Calculations on La2RhPt6B (space group R-3m) with r²SCAN yield a product of resistivity and electron mean free path along the least favourable axis of 15.8 ×10⁻¹⁶ Ω m².
With r²SCAN, we obtain for BaCuZnGa2 (space group I-4m2) a product of resistivity and electron mean free path along the least favourable axis of 16.7 ×10⁻¹⁶ Ω m².
Calculations on orthorhombic TiPdP (space group Pnma, #62) with r²SCAN yield a product of resistivity and electron mean free path along the least favourable axis of 34.1 ×10⁻¹⁶ Ω m² and a current spin polarisation P of 19 %.
With r²SCAN, we obtain for orthorhombic Pr₂Zn₃Ge₆ (space group Cmcm, #63) a product of resistivity and electron mean free path along the least favourable axis of 82.0 ×10⁻¹⁶ Ω m².
Calculations on tetragonal La₂Ni₃ZnSn₄ (space group P4̄m2, #115) with r²SCAN yield a product of resistivity and electron mean free path along the least favourable axis of 26.8 ×10⁻¹⁶ Ω m².
Calculations on orthorhombic EuMgPd (space group Pnma, #62) with r²SCAN yield a product of resistivity and electron mean free path along the least favourable axis of 25.7 ×10⁻¹⁶ Ω m² and a current spin polarisation P of -16 %.
Calculations on orthorhombic Ni₄GaP (space group Pmc2₁, #26) with r²SCAN yield a product of resistivity and electron mean free path along the least favourable axis of 33.1 ×10⁻¹⁶ Ω m².
With r²SCAN+rVV10, we obtain for triclinic Au₃SnSb₃ (space group P1̄, #2) a product of resistivity and electron mean free path along the least favourable axis of 29.5 ×10⁻¹⁶ Ω m².
With r²SCAN, we obtain for tetragonal Sc₂AlSnC (space group P4/mmm, #123) a product of resistivity and electron mean free path along the least favourable axis of 15.4 ×10⁻¹⁶ Ω m².
With r²SCAN, we obtain for rhombohedral CaMg₂Cu₂Ge₂ (space group R3̄m, #166) a product of resistivity and electron mean free path along the least favourable axis of 35.4 ×10⁻¹⁶ Ω m².
Calculations on tetragonal Y₅IrAg₄ (space group P4/mmm, #123) with r²SCAN yield a product of resistivity and electron mean free path along the least favourable axis of 16.5 ×10⁻¹⁶ Ω m².
Calculations on rhombohedral CePaN₂ (space group R3̄m, #166) with r²SCAN yield a product of resistivity and electron mean free path along the least favourable axis of 19.0 ×10⁻¹⁶ Ω m².
Calculations on orthorhombic PaFe₂B₆ (space group Immm, #71) with r²SCAN yield a product of resistivity and electron mean free path along the least favourable axis of 20.5 ×10⁻¹⁶ Ω m² and a current spin polarisation P of -19 %.
With r²SCAN+rVV10, we obtain for trigonal GeSiSe₃ (space group P3̄1m, #162) a product of resistivity and electron mean free path along the least favourable axis of 39.3 ×10⁻¹⁶ Ω m².
With r²SCAN, we obtain for hexagonal NbMnP (space group P6̄2m, #189) a product of resistivity and electron mean free path along the least favourable axis of 28.4 ×10⁻¹⁶ Ω m² and a current spin polarisation P of 9 %.
Calculations on trigonal HfZrBiSb (space group P3̄m1, #164) with r²SCAN+rVV10 yield a product of resistivity and electron mean free path along the least favourable axis of 54.6 ×10⁻¹⁶ Ω m².
Calculations on orthorhombic Y₆IrCu₅ (space group Cmmm, #65) with r²SCAN yield a product of resistivity and electron mean free path along the least favourable axis of 14.6 ×10⁻¹⁶ Ω m².
With r²SCAN, we obtain for Mg2PdAu4 (space group I4/mmm) a product of resistivity and electron mean free path along the least favourable axis of 19.6 ×10⁻¹⁶ Ω m².
Calculations on YSc2MgN (space group P4/mmm) with r²SCAN yield a product of resistivity and electron mean free path along the least favourable axis of 31.7 ×10⁻¹⁶ Ω m² and a current spin polarisation P of -12 %.
Calculations on trigonal CaScAu₂Ga₂ (space group P3̄m1, #164) with r²SCAN yield a product of resistivity and electron mean free path along the least favourable axis of 16.8 ×10⁻¹⁶ Ω m².
Calculations on rhombohedral In₈SnBi₆ (space group R3̄, #148) with r²SCAN+rVV10 yield a product of resistivity and electron mean free path along the least favourable axis of 22.9 ×10⁻¹⁶ Ω m².
With r²SCAN, we obtain for tetragonal Ca₄Sn₂N (space group I4₁/amd, #141) a product of resistivity and electron mean free path along the least favourable axis of 45.1 ×10⁻¹⁶ Ω m².
Calculations on trigonal Pt₂InS₃ (space group P3̄m1, #164) with r²SCAN yield a product of resistivity and electron mean free path along the least favourable axis of 42.6 ×10⁻¹⁶ Ω m².
Calculations on tetragonal Zr₄Co₄Si₇ (space group I4/mmm, #139) with r²SCAN yield a product of resistivity and electron mean free path along the least favourable axis of 44.3 ×10⁻¹⁶ Ω m².
Calculations on monoclinic AgPdO(AsO₄) (space group C2/c, #15) with r²SCAN yield a product of resistivity and electron mean free path along the least favourable axis of 702 ×10⁻¹⁶ Ω m².
Calculations on tetragonal CrNi₉Sb₂ (space group P4/mmm, #123) with r²SCAN yield a product of resistivity and electron mean free path along the least favourable axis of 24.2 ×10⁻¹⁶ Ω m² and a current spin polarisation P of 51 %.
With r²SCAN, we obtain for rhombohedral ZrRh₄Zn₃ (space group R3̄m, #166) a product of resistivity and electron mean free path along the least favourable axis of 14.3 ×10⁻¹⁶ Ω m².
With r²SCAN, we obtain for tetragonal Sc₂Pt₉Bi (space group P4/mmm, #123) a product of resistivity and electron mean free path along the least favourable axis of 27.7 ×10⁻¹⁶ Ω m².
With r²SCAN, we obtain for tetragonal Pd₂Zn₂In (space group P4/mbm, #127) a product of resistivity and electron mean free path along the least favourable axis of 11.3 ×10⁻¹⁶ Ω m².
With r²SCAN, we obtain for Sr2RuNbO6 (space group I4/m) a product of resistivity and electron mean free path along the least favourable axis of 34.9 ×10⁻¹⁶ Ω m² and a current spin polarisation P of -100 %.
With r²SCAN, we obtain for orthorhombic BaNiZn (space group Pnma, #62) a product of resistivity and electron mean free path along the least favourable axis of 50.8 ×10⁻¹⁶ Ω m².
With r²SCAN, we obtain for tetragonal Zr₂Ir (space group I4/mcm, #140) a product of resistivity and electron mean free path along the least favourable axis of 15.8 ×10⁻¹⁶ Ω m².